Calculations on the aqueous reaction HF + S(GeH3)(GeH2OH) → GeH2F(OH) + SH(GeH3) (undissociated molecules at 1 mol/L in pure water, no explicit solvent) with DLPNO-CCSD(T)/CBS//B3LYP-D4 plus ωB97M-V/SMD solvation (remark: checked against only a few measurements; the continuum hydrates HF too weakly) yield a Gibbs energy of reaction at 25 °C of -16.2 kJ/mol.
With DLPNO-CCSD(T)/CBS//B3LYP-D4 plus ωB97M-V/SMD solvation, we obtain for the process Si(OCH2CH3)4 + H2O → CH3CH2OH + Si(OH)(OCH2CH3)3 in the aqueous phase (undissociated molecules at 1 mol/L in pure water, no explicit solvent) (remark: checked against only a few measurements) a Gibbs energy of reaction at 25 °C of -14.7 kJ/mol.
Calculations on the aqueous reaction C6H15FSi4 (SMILES F[Si]12C[SiH]3C[SiH](C[SiH](C3)C1)C2) + H2O → C6H17FOSi4 (SMILES C[SiH]1C[SiH]2C[SiH](C1)C[Si](O)(F)C2) (undissociated molecules at 1 mol/L in pure water, no explicit solvent) with r²SCAN-D4/SMD//B3LYP-D4 (remark: checked against only a few measurements) yield a Gibbs energy of reaction at 25 °C of -65.1 kJ/mol.
With ωB97M-V/C-PCM//B3LYP-D4, we obtain for the process HF + Si(OH)2(OSiH3)(CH2NH2) → SiF(OH)2(CH2NH2) + SiH3(OH) in the aqueous phase (undissociated molecules at 1 mol/L in pure water, no explicit solvent) (remark: checked against only a few measurements) a Gibbs energy of reaction at 25 °C of -37.8 kJ/mol.
Calculations on the aqueous reaction CH3C(O)OOH + GeF3(GeH3) → CH3COOH + GeF3(OGeH3) (undissociated molecules at 1 mol/L in pure water, no explicit solvent) with ωB97M-V/SMD//B3LYP-D4 (remark: checked against only a few measurements) yield a Gibbs energy of reaction at 25 °C of -331.4 kJ/mol and an electronic energy of reaction of -336.1 kJ/mol.
Calculations on the process H2O2 + SiH2(SiH3)2 → H2O + SiH2(SiH3)(OSiH3) in the aqueous phase (undissociated molecules at 1 mol/L in pure water, no explicit solvent) with DLPNO-CCSD(T)/CBS//B3LYP-D4 plus ωB97M-V/SMD solvation (remark: checked against only a few measurements) yield a Gibbs energy of reaction at 25 °C of -498.5 kJ/mol.
With ωB97M-V/C-PCM//B3LYP-D4, we obtain for the aqueous reaction H2O2 + Zr(OH)3(NHZrF3) → ZrF3(OOH) + Zr(OH)3(NH2) (undissociated molecules at 1 mol/L in pure water, no explicit solvent) (remark: checked against only a few measurements) a Gibbs energy of reaction at 25 °C of -50.0 kJ/mol.
Calculations on the aqueous reaction HF + SiF2(NH2)2 → NH3 + SiF3(NH2) (undissociated molecules at 1 mol/L in pure water, no explicit solvent) with r²SCAN-D4/SMD//B3LYP-D4 (remark: checked against only a few measurements; the continuum hydrates HF too weakly) yield a Gibbs energy of reaction at 25 °C of -68.9 kJ/mol.
With LC-ωPBE-D3(BJ)/SMD//B3LYP-D4, we obtain for the aqueous reaction Si(OH)3(CH=CH2) + HF → CH2(=CH2) + SiF(OH)3 (undissociated molecules at 1 mol/L in pure water, no explicit solvent) (remark: checked against only a few measurements; the continuum hydrates HF too weakly) a Gibbs energy of reaction at 25 °C of -131.9 kJ/mol.
With PBE0-D3(BJ)/SMD//B3LYP-D4, we obtain for the process H2O + Si(OSiH3)4 → SiH3(OH) + Si(OH)(OSiH3)3 in the aqueous phase (undissociated molecules at 1 mol/L in pure water, no explicit solvent) (remark: checked against only a few measurements) a Gibbs energy of reaction at 25 °C of 8.5 kJ/mol.
With r²SCAN-D4/SMD//B3LYP-D4, we obtain for the aqueous-phase process SiF2(NHSiH3)2 + H3PO4 → SiH3(NH2) + SiF2(NHSiH3)(OP(O)(OH)2) (undissociated molecules at 1 mol/L in pure water, no explicit solvent) (remark: checked against only a few measurements) a Gibbs energy of reaction at 25 °C of -19.9 kJ/mol.
With ωB97M-V/C-PCM//B3LYP-D4, we obtain for the aqueous reaction H2O + Si(OH)(SiH3)3 → Si(OH)2(SiH3)2 + SiH4 (undissociated molecules at 1 mol/L in pure water, no explicit solvent) (remark: checked against only a few measurements) a Gibbs energy of reaction at 25 °C of -104.0 kJ/mol.
With LC-ωPBE-D3(BJ)/SMD//B3LYP-D4, we obtain for the process SiH2F(SiH3) + H2O → HF + SiH2(OH)(SiH3) in the aqueous phase (undissociated molecules at 1 mol/L in pure water, no explicit solvent) (remark: checked against only a few measurements; the continuum hydrates HF too weakly) a Gibbs energy of reaction at 25 °C of 30.9 kJ/mol.
Calculations on the process HF + SiH3Br → HBr + SiH3F in the aqueous phase (undissociated molecules at 1 mol/L in pure water, no explicit solvent) with ωB97M-V/SMD//B3LYP-D4 (remark: checked against only a few measurements; the continuum hydrates HF too weakly) yield a Gibbs energy of reaction at 25 °C of -27.8 kJ/mol and an electronic energy of reaction of -22.7 kJ/mol.
With r²SCAN-D4/SMD//B3LYP-D4, we obtain for the process H2O + SiH(OH)2(SiH3) → SiH(OH)3 + SiH4 in the aqueous phase (undissociated molecules at 1 mol/L in pure water, no explicit solvent) (remark: checked against only a few measurements) a Gibbs energy of reaction at 25 °C of -127.3 kJ/mol.
With ωB97M-V/SMD//B3LYP-D4, we obtain for the process HCl + Si(OH)(SiH3)3 → SiCl(OH)(SiH3)2 + SiH4 in the aqueous phase (undissociated molecules at 1 mol/L in pure water, no explicit solvent) (remark: checked against only a few measurements) a Gibbs energy of reaction at 25 °C of -106.4 kJ/mol and an electronic energy of reaction of -104.8 kJ/mol.
Calculations on the aqueous reaction HF + SiH4 → SiH3F + H2 (undissociated molecules at 1 mol/L in pure water, no explicit solvent) with LC-ωPBE-D3(BJ)/SMD//B3LYP-D4 (remark: checked against only a few measurements; the continuum hydrates HF too weakly) yield a Gibbs energy of reaction at 25 °C of -82.3 kJ/mol.
With ωB97M-V/SMD//B3LYP-D4, we obtain for the aqueous reaction H3PO4 + Ga(OH)2(NH2)(H2O) → NH3 + P(O)(OH)2(OGa(OH)2(H2O)) (undissociated molecules at 1 mol/L in pure water, no explicit solvent) (remark: checked against only a few measurements) a Gibbs energy of reaction at 25 °C of 3.7 kJ/mol and an electronic energy of reaction of -7.2 kJ/mol.
Calculations on the process Si(NH2)2(SiH3)(NHSiH3) + H2O → SiH3(NH2) + Si(OH)(NH2)2(SiH3) in the aqueous phase (undissociated molecules at 1 mol/L in pure water, no explicit solvent) with LC-ωPBE-D3(BJ)/SMD//B3LYP-D4 (remark: checked against only a few measurements) yield a Gibbs energy of reaction at 25 °C of -34.8 kJ/mol.
With r²SCAN-D4/SMD//B3LYP-D4, we obtain for the aqueous reaction HOOCCOOH + Ti(OH)3(NHTi(OH)3) → Ti(OH)3(OC(O)(C(O)(OH))) + Ti(OH)3(NH2) (undissociated molecules at 1 mol/L in pure water, no explicit solvent) (remark: checked against only a few measurements) a Gibbs energy of reaction at 25 °C of -80.3 kJ/mol.
With PBE0-D3(BJ)/SMD//B3LYP-D4, we obtain for the process H2O + Si(OH)(OSiH3)2(NHSiH3) → SiH3(OH) + Si(OH)2(OSiH3)(NHSiH3) in the aqueous phase (undissociated molecules at 1 mol/L in pure water, no explicit solvent) (remark: checked against only a few measurements) a Gibbs energy of reaction at 25 °C of 5.5 kJ/mol.
Calculations on the process CH3C(O)OOH + Si(GeH3)3(SiH2OH) → CH3COOH + Si(GeH3)3(OSiH2OH) in the aqueous phase (undissociated molecules at 1 mol/L in pure water, no explicit solvent) with r²SCAN-D4/SMD//B3LYP-D4 (remark: checked against only a few measurements) yield a Gibbs energy of reaction at 25 °C of -484.8 kJ/mol.
Calculations on the aqueous-phase process Si(NH2)4 + H3PO4 → NH3 + Si(NH2)3(OP(O)(OH)2) (undissociated molecules at 1 mol/L in pure water, no explicit solvent) with DLPNO-CCSD(T)/CBS//B3LYP-D4 plus ωB97M-V/SMD solvation (remark: checked against only a few measurements) yield a Gibbs energy of reaction at 25 °C of -85.3 kJ/mol.
Calculations on the aqueous reaction H2O2 + Zn(OH)(OGa(OH)2(H2O))(H2O)2 → Zn(OH)(OOH)(H2O)2 + Ga(OH)3(H2O) (undissociated molecules at 1 mol/L in pure water, no explicit solvent) with r²SCAN-D4/SMD//B3LYP-D4 (remark: checked against only a few measurements) yield a Gibbs energy of reaction at 25 °C of 71.7 kJ/mol.